First-principles data

(O2)_i in a-InZnO (In:Zn = 1:1) (sites beside voids, averaged) was studied in r2SCAN (remark: a learned potential made the glass; not checked against measurements, and a related check on crystals missed), where its effective electron correlation energy (U) equals 0.15 eV.

La on Hf's site next to Ta on Hf's site in HfO2 in Pca21 (charge -3, spin 1/2, about C1 symmetry) was studied in HSE06 (remark: the electron may be partly the host's own), where its sum of Hf atomic spin populations equals 0.16 electrons, its sum of La atomic spin populations equals 0.00 electrons, its sum of O atomic spin populations equals 0.27 electrons and its sum of Ta atomic spin populations equals 0.57 electrons.

An Al atom (bonded to 1 H at 1.78 Å, 3 O at 1.83 to 2.17 Å and 1 N at 1.91 Å; 1.9 Å from the defect's centre; 1.1 Å into the amorphous Al2O3 from the interface at the N face (000-1) of Al0.25Ga0.75N) at an O vacancy (charge 0; 1.7 Å into the amorphous Al2O3 from the interface at the N face (000-1) of Al0.25Ga0.75N) in a stack of Al0.25Ga0.75N(0001)–Al2O3 interface structure was studied in r2SCAN ΔSCF on HSE06 geometries (remark: atoms' shifts narrowly missed their lab check; one small model of the interface; the glass has partly ordered; atoms move off their sites; a bond of the stack has broken; the frozen core made Al's shifts 12% off in test molecules; includes this model's interface dipole), where its Al 2p CLS vs. the mean BE in the defect-free Al0.25Ga0.75N interior equals 1.67 eV.

Within rev-vdW-DF2, an isolated Ti adatom on clean anatase TiO2(101) (remark: the same calculation in r2SCAN+rVV10 missed its lab check on barriers; the adatom is metastable, as it's lower once it enters or rearranges the surface; it may sink or react before it hops; assumes that the spin changes freely along the path) is found to have a hopping barrier along the easiest diffusion direction of 1.746 eV.

polar o-phase ZrO2 (Pca21, No. 29) with anion-site fractions of 3.12% N and 3.12% Cl (free of stress, Zr32O60N2Cl2 per cell, coherent 180° polarization switching through the tetragonal (t) phase) was studied in r2SCAN+rVV10 (remark: this method missed its lab check; real films switch at far lower fields), where its forward-switching intrinsic Ec, from the steepest gradient of the energy–polarization path equals 11.2 MV/cm and its homogeneous-switching coercive field from the path's steepest slope, backward equals 9.9 MV/cm.

CCHCHCC* dissociation into CCHCHC* and C* on Rh(100) was studied in optB88-vdW//rev-vdW-DF2 (remark: not checked against measurements), where its ΔE_rxn (species adsorbed separately) equals -0.90 eV.

the aqueous equilibrium [MoO(OH)3(H2O)] + C2H4O2 ⇌ [MoO(C2H3O2)(OH)2(H2O)2] (ligand, in any protonation state: acetate) was studied in r2SCAN-D4/SMD//B3LYP-D4 with no outer waters (remark: not checked against measurements, and ωB97M-V/SMD's mean absolute error on binding constants is 9.3 log units), where its base-10 logarithm of the equilibrium constant at 25 °C equals 0.3.

An In atom (neighbours O at 2.10, 2.11, 2.14, 2.16, 2.31 and 2.37 Å; nearest metal In at 2.99 Å; 4.02 Å from the defect) at an O vacancy with one H 3.3 Å away (charge 0; as H on metal; the missing O was bonded to 2 In, 1 Ga and 1 Zn; the metals nearest to the vacant site are In at 1.9 Å, In at 2.0 Å, In at 2.6 Å, In at 2.8 Å and Ga at 3.4 Å) in amorphous mixed oxide of indium, gallium and zinc in the atomic proportions 2:3:1 was studied in HSE06 on r2SCAN geometries (remark: not checked against measurements; a learned potential made the glass; this method's Ga and In couplings were 30 to 70% too small in two measured radicals; the isotropic part lacks core polarization; this form is never the stable one in HSE06), where its isotropic hyperfine parameter a for In-115 equals 70.8 MHz, its smallest-magnitude principal value of the ¹¹⁵In hyperfine tensor equals 70.0 MHz, its intermediate-magnitude principal value of the ¹¹⁵In hyperfine tensor equals 70.2 MHz and its largest-magnitude principal value of the ¹¹⁵In hyperfine tensor equals 72.2 MHz.

Within r2SCAN, amorphous Ta50Si20N30 with one added Ta atom (optimized from starting points in the largest free-volume pockets, avg. over sites) (remark: not checked against measurements; a learned potential made the glass; an estimate, as the glass settled further at some sites) is found to have an E_sol (ref. bulk Ta) of 0.15 eV.

wurtzite-type Zn0.67Mg0.33O containing 8.33 at.% substitutional sulfur on an anion basis (fully relaxed, single Zn32Mg16O44S4 SQS) was studied in HSE06 (remark: not checked against measurements), where its lattice parameter a equals 3.300 Å and its c equals 5.269 Å.

Within r2SCAN+rVV10 on rev-vdW-DF2 geometries, an ordered monolayer of the thiol C18H38S (R-SH → RS* + ½ H2, R = octadecyl) on bare Al(111) (remark: this kind of calculation missed its lab check) is found to have a surface density that minimises the energy per adsorbed molecule (3.63, 4.15 and 4.84 compared) of 3.63 molecules/nm².

The Mg-Te pair (MgGa–TeAs) in zinc blende GaAs (charge 0, atom: As with 3 Ga at 2.42 to 2.43 Å and 1 Mg at 2.51 Å, 2.5 Å from the defect) was studied in PBEsol ΔSCF on r2SCAN geometries (remark: such values missed their lab check; one k-point can split like atoms by about 0.3 eV), where its As 3d core-level shift relative to the perfect crystal equals -0.40 eV.

Cd-doped BAs (F-43m, 5.7×10²⁰ cm⁻³, 1.56% of B sites substituted) (periodic neutral impurities, r2SCAN lattice of the undoped host, spin-orbit coupling neglected) was studied in HSE06 on r2SCAN geometries (remark: not checked against measurements), where its computed Eg (undoped host) equals 1.821 eV.

the product complex for the gas-phase ligand-exchange reaction MoF5 + SiH2Cl2 → MoHF4 + SiHCl2F (multiplicity = 2) was studied in ωB97X-D3(BJ), where its molar entropy at 298 K and 1 bar referenced to the isolated reactants equals -160.2 J/(mol K), its net Hirshfeld charge on the first reactant moiety equals -0.19 e and its excess of spin-up over spin-down electrons on the first reactant's atoms equals 1.00.

Within r2SCAN, polar o-Hf0.5Zr0.5O2 with 3.12% of the cations replaced by Ba and 1.56% of the O sites left vacant as compensation ((111) film, -2% biaxial strain, Zr16Hf15BaO63 SQS cell, homogeneous polarization switching with polar and spacer layers interchanged) (remark: not checked against measurements) is found to have an activation barrier for ferroelectric switching of 47.0 meV per formula unit, an end-point energy difference of the switching path (final minus initial) at fixed dopant arrangement of 36.6 meV per formula unit and a ½ΔP on switching, c-axis component of 48.9 μC/cm².

V_O + H near the interface of a-ZrO2 on a-SiO2 (0.3 angstroms inside the ZrO2 (amorphous) from interface 1) was studied in TASK (remark: one site in one model; a metastable level in HSE06; includes a wider rearrangement of the stack; its depth differs with its charge; the same calculation in HSE06 missed its lab check), where its (0/-1) charge transition level above the VBM of amorphous ZrO2 equals 2.82 eV.

Within optB88-vdW on rev-vdW-DF2 geometries, an ordered monolayer of the phosphonic acid C12H27O3P (R-PO(OH)2 → RPO3H* + ½ H2, R = dodecyl) on pristine Cu(110) (Γ = 3.19 molecules nm⁻², 2/cell) (remark: this kind of calculation missed its lab check; such changes were mostly too negative; noisy by about 0.05 eV; a thicker slab binds a little more weakly) is found to have a coating-induced work function change of -1.12 eV.

a Si vacancy near the relaxed Si0.5Ge0.5(001)/SiO2 interface (0.8 Å into the Si0.5Ge0.5 from interface 2, at a site bonded to 1 Ge + 2 O + 1 Si) was studied in HISS (remark: one site in one model; includes a wider rearrangement of the stack; the same calculation in HSE06 missed its lab check), where its thermodynamic charge transition level ε(+1/0) referenced to the Si0.5Ge0.5 valence band maximum equals 0.05 eV.

The reaction O-GaMe2* + MeNH2 → O-GaMe(NHMe)* + CH4 (co-reactant's ligand exchange; following O-H* + GaMe3 → O-GaMe2* + CH4; the grafted Ga is bonded to one O and one OH of the surface) on α-cristobalite SiO2(101) with a single-silanol density of 4.9 nm⁻² (1.63 nm² supercell) was studied in r2SCAN+rVV10, where its ZPE correction to the activation energy relative to the adsorbed state equals -0.12 eV, its zero-point energy of the transition state relative to that of the isolated reactants equals -0.07 eV and its ΔZPE (separated reactants → separated products) equals -0.08 eV.

Within HSE06 on r2SCAN geometries, an extra Ni atom in amorphous Hf2Si2O5N2 (mean over cells' lowest sites) (remark: not checked against measurements; a learned potential made the glass; charge or spin leaves the guest in some cells) is found to have an ε(+3/+2) − Ev of 0.12 eV.

Within r2SCAN-D4/SMD//B3LYP-D4, NH3-assisted hydrolysis of the Si–O bond in the silicon oxynitride cluster model Si(NH2)(OH)2-OSiH3 in aqueous solution (associative alternative to the lowest reaction path identified, at 1 M etchant with 3 more explicit waters) (remark: this method missed its lab check) is found to have an activation free energy at 25 °C (largest rise from the reactants or any earlier minimum) of 54.6 kJ mol⁻¹.

Within r2SCAN+rVV10, Cl2 adsorbed on bare wurtzite-phase ZnO(10-10) (coverage 0.75 × 10¹⁴ cm⁻², molecular state) (remark: at best metastable, as a reacted form is lower in r2SCAN+rVV10) is found to have an E_def,surf of 0.18 eV, an adsorbate deformation energy of 0.13 eV, an interaction energy (E_int) of the distorted fragments, adsorbate and surface of -1.17 eV, a nonlocal vdW term of the adsorption energy of -0.19 eV, a ΔZPE of adsorption of 0.02 eV and a harmonic wavenumber of the highest-frequency adsorbate mode of 385 1/cm.

An O atom (neighbours Zn at 1.82 Å (which has 3 O), Zn at 2.00 Å (4 O), Zn at 2.06 Å (4 O), Zn at 2.16 Å (4 O); 2.46 Å from the defect) at an O vacancy (charge +2; the missing O was bonded to 4 Zn; nearest metals Zn at 2.1 Å, Zn at 2.3 Å, Zn at 2.3 Å, Zn at 2.4 Å and Zn at 2.9 Å) in a-Ga-Zn-O (cation ratio Ga:Zn = 1:5) was studied in r2SCAN with a full core hole (remark: such values missed their lab check; a learned potential made the glass), where its O K-edge NEXAFS onset shift referenced to the same atom without the defect equals -0.45 eV and its O K-edge XAS spectral centroid relative to that of the same atom in the absence of the defect equals 0.02 eV.

Within r2SCAN, the Sb-Si pair (SbGe–SiGe) in diamond-cubic Ge (at the measured lattice, charge +1, C3v symmetry, local vibrational mode: the 2nd highest of 2, mainly a stretch of Sb-Si) is found to have an isotopic shift Δν in the harmonic approximation (³⁰Si relative to ²⁸Si at the Si atom of the defect) of -10.0 1/cm.